Simulation summary

We ran GGA-PBE on a neutral oxygen self-interstitial in ZrHfSi2O8 [I-4m2] (36-atom host supercell) and found that its theoretical widest gap near the Fermi level is 3.859 eV and its theoretical gap between filled and empty levels is 3.859 eV.

When a (11-20) thin film of HfSiC2 (slab thickness of about 10 Å, indexed in the ordered cell, Hf atoms nearest the surface replaced with V) is calculated with vdW-DF-cx, the net moment is 0.07 μB per atom.

When a 2D sheet of In2Te3 [R-3m] (number of layers: 2) is calculated with vdW-DF-cx, the work function is 5.28 eV.

When the (110) surface of InGaSe2 [P4/mmm] (8.6 Å film) is calculated with GGA-PBE, the mean distance to the nearest neighbour is 2.837 Å, the distance between the film's outermost nuclei is 6.025 Å and the shortest distance between two atoms is 2.749 Å.

When KH2P [P21/m] is calculated with GGA-PBE, the density is 1.419 g/cm³, the mean distance to the nearest neighbour is 1.821 Å, the lattice constant a is 5.426 Å, the lattice constant b is 4.376 Å, the lattice constant c is 7.120 Å and the β of the conventional cell is 94.02 °.

We ran HSE06@PBE on a 2D sheet of Li4OI2 [I4/mmm] (1-layer slab) and found that its ionization potential is 6.66 eV.

We ran r²SCAN on AlIn2P2Sb (010) [Imm2] (10.6 Å thick layer) (remark: doubtful: it includes the strain energy of another functional's geometry) and found that its surface energy is 0.68 J/m².

When a neutral missing molybdenum atom (next to 3 S, 1 Se and 2 Te) in Mo4S3Se4Te [Pm] (24-atom host supercell) is calculated with PBE+D3(BJ), the mean outward shift of the defect site's first shell of neighbours is -0.064 Å and the largest shift of a host atom is 0.207 Å.

When NiW [P4/mmm] is calculated with GGA-PBEsol, the density of states within about 0.2 eV of the Fermi level is 0.906 states/eV per atom.

We ran GGA-PBE on the (110) surface of ZnCdO2 [P4/mmm] (11.5 Å film) and found that its mean distance to the nearest neighbour is 2.215 Å, its distance between the film's outermost nuclei is 9.415 Å and its shortest distance between two atoms is 2.103 Å.

When AlInGaN3 (100) [C2/m] (15.0 Å thick layer) is calculated with r²SCAN (remark: doubtful: it includes the strain energy of another functional's geometry), the surface energy is 2.32 J/m².

We ran PW91 on cubic ScN (001) (4.5 Å thick layer) and found that its theoretical smallest direct gap is 0.491 eV. Measurements on bulk ScN (rock-salt, Fm-3m) find a smallest direct gap of 2.1 eV.

When Fe (001) [Fm-3m] (5.5 Å thick layer) is calculated with WC (remark: doubtful: it includes the strain energy of another functional's geometry), the surface energy is 3.02 J/m². Experiment gives Fe (Im-3m) a mean surface energy of 2.17 J/m².

When a neutral missing aluminum atom (next to 6 Al and 8 Ru) in Al3Ru2 [I4/mmm] (45-atom host supercell) is calculated with r²SCAN, the mean outward shift of the defect site's first shell of neighbours is -0.011 Å and the largest shift of a host atom is 0.083 Å.

When FeMn (101) [P4/mmm] (9.9 Å thick layer) is calculated with GGA-PBEsol (remark: doubtful), the mean distance to the nearest neighbour is 2.350 Å, the distance between the film's outermost nuclei is 7.795 Å and the shortest distance between two atoms is 2.329 Å.

When the (11-20) surface of ScInN2 [R-3m] (4.9 Å film) is calculated with r2SCAN+D3(BJ), the surface energy is 2.76 J/m².

When a nitrogen dopant on an oxygen site (site 1 of 3) in CoMg4O5 [R-3m] (dopant: N, 20%) is calculated with GGA-PBE (remark: doubtful: the average over energy may be far from the value at the Fermi level itself, and can even change the other way), the density of states within about 0.4 eV of the Fermi level is 0.016 states/eV per atom.

We ran WC on zinc-blende AlAs (110) (8.0 Å thick layer) (remark: doubtful: it includes the strain energy of another functional's geometry) and found that its surface energy is 0.80 J/m².

When Pd2Pt3 (001) [C2/m] (13.1 Å thick layer) is calculated with r²SCAN (remark: doubtful), the density of states within about 0.2 eV of the Fermi level is 1.606 states/eV per atom.

We ran r2SCAN+rVV10 on a neutral missing tellurium atom (site 2 of 2) in W2SSeTe2 [P3m1] (24-atom host supercell) and found that its mean outward shift of the defect site's first shell of neighbours is -0.168 Å and its largest shift of a host atom is 0.216 Å.

When the (010) surface of ZrP2 [Pnma] (7.0 Å film) is calculated with GGA-PBE (remark: doubtful: it includes the strain energy of another functional's geometry), the surface energy is 1.37 J/m².

When a neutral C interstitial in Hf2TiC3 [I4/mmm] (30-atom cell, from the pure elements) is calculated with PET-OMAD-S (machine-learned potential), the defect formation energy is 2.29 eV.

When ScBiSe2Te [R3m] is calculated with MACE-MPA-0+D3(BJ) (machine-learned potential), the volume is 27.1 Å³ per atom.

We ran DFT-LDA on a cadmium dopant on a gallium site (site 1 of 2) in ScGa2N3 [P6_3mc] (dopant: Cd, 25%) and found that its net spin moment of the cell is 0.956 μB and its largest spin moment on one atom is 0.308 μB.